Q: What does SevenNet-0 (machine-learned potential) give for intermetallic Y3ZnGa2 (I4/mmm) (+3% biaxial strain in the (001) plane)?
A: The E_strained − E_unstrained is 8.756 meV/atom and the average in-plane stress (σ_xx + σ_yy)/2 (tensile > 0) is 2.045 GPa.

Q: What does PET-OMat-S+D3(BJ) (machine-learned potential) give for CH2ClI (Pna21) (+0.5% biaxial strain in the (001) plane)?
A: The E_strained − E_unstrained is 0.037 meV/atom and the average in-plane stress (σ_xx + σ_yy)/2 (tensile > 0) is 0.049 GPa.

Task: estimate the PET-OMat-S (machine-learned potential) result for LuAgO2 (P63/mmc) (+1.12% shear strain between [0001] and [1-100]).
Answer: E_strained − E_unstrained 0.054 meV/atom and shearing stress 0.123 GPa

Task: estimate the LDA result for Ta2VFe3 (R-3m) (+4.5% biaxial strain in the (0001) plane, other dimensions held) (remark: doubtful).
Answer: E_strained − E_unstrained 89.29 meV/atom and average in-plane stress (σ_xx + σ_yy)/2 (tensile > 0) 22.84 GPa

Q: What does r²SCAN give for cinnabar CdTe (P3121) (+4.5% shear strain between [11-20] and [1-100])?
A: The E_strained − E_unstrained is 3.632 meV/atom and the shearing stress is 0.818 GPa.

Task: estimate the GFN1-xTB (tight binding) result for zincblende gallium mononitride (F-43m) (-0.8% uniaxial strain along [110]).
Answer: E_strained − E_unstrained 0.373 meV/atom and stress along the uniaxial loading direction (positive for tension) -1.165 GPa

Q: What does r²SCAN give for intermetallic Ta3NbRu3Co (Amm2) (+4.5% shear strain between [100] and [001])?
A: The E_strained − E_unstrained is 5.064 meV/atom and the shearing stress is 2.400 GPa.

Q: What does SevenNet-l3i5 (machine-learned potential) give for TiCoSi (titanium cobalt silicide) (Pnma) (-1.6% biaxial strain in the (001) plane)?
A: The E_strained − E_unstrained is 4.886 meV/atom and the average in-plane stress (σ_xx + σ_yy)/2 (tensile > 0) is -3.815 GPa.

Q: What does SevenNet-0+D3(BJ) (machine-learned potential) give for BaSrZr2O6 (Amm2) (-1% biaxial strain in the (100) plane)?
A: The E_strained − E_unstrained is 3.181 meV/atom and the average in-plane stress (σ_xx + σ_yy)/2 (tensile > 0) is -3.521 GPa.

Q: What does SevenNet-0+D3(BJ) (machine-learned potential) give for ordered Ga0.8Al0.2As0.6Sb0.4 (Imm2) (+1.5% biaxial strain in the (100) plane, other dimensions held)?
A: The E_strained − E_unstrained is 4.383 meV/atom and the average in-plane stress (σ_xx + σ_yy)/2 (tensile > 0) is 1.808 GPa.

Task: estimate the r2SCAN+D3(BJ) result for YAlCl6 (yttrium aluminum chloride) (C2) (-1% biaxial strain in the (001) plane).
Answer: E_strained − E_unstrained 1.370 meV/atom and average in-plane stress (σ_xx + σ_yy)/2 (tensile > 0) -0.663 GPa

Task: estimate the GGA-PBEsol result for stannite Cu2CdGeTe4 (+2.4% biaxial strain in the (001) plane, other dimensions held).
Answer: E_strained − E_unstrained 10.79 meV/atom and average in-plane stress (σ_xx + σ_yy)/2 (tensile > 0) 2.527 GPa